First-principles data

crystal; space group; theory; remark; formation energy from the elements [eV/atom]
Ag3Cu; P63/mmc; WC; -; 0.09
Ta4TiVN6; No. 174; r2SCAN+SOC; -; -1.39
SrMgAuGa; No. 160; HSE06; -; -0.44
MoRh2Zn; No. 47; rev-vdW-DF2; doubtful: it includes the strain energy of another functional's geometry; -0.23
HfSH2; No. 160; mBEEF; -; -0.87
Rh3In4; No. 166; LDA; doubtful: it includes the strain energy of another functional's geometry; -0.41
In5P2As3; I-4m2; MACE-MPA-0 (machine-learned potential); -; -0.24
Ca3ZnO4; Cmmm; PBEsol; -; -2.60
MnFeSe2; No. 115; RPA@PBEsol; doubtful: it includes the strain energy of another functional's geometry; -0.31
TaAu5; No. 65; LDA; doubtful: it includes the strain energy of another functional's geometry; 0.09
FeCo3Pd2; No. 10; PET-OMat-S (machine-learned potential); -; 0.04
Zr6Cr3Ir2Au; No. 65; AM05; doubtful: it includes the strain energy of another functional's geometry; -0.27
Rh4Pt; No. 87; r2SCAN; -; -0.02
Pb4SnSe2Te3; No. 160; LDA; doubtful: it includes the strain energy of another functional's geometry; -0.39
Sr2AgSb; R-3m; LAK; -; -0.72
Ta2ZrV2N5; P3m1; TM; -; -1.23